{"formula": "indium(III) antimonide-I", "case": "K_i defect", "xc": "r2SCAN+rVV10", "QTAIM charge of the K atom with the defect in the +1 charge state [e]": 0.66}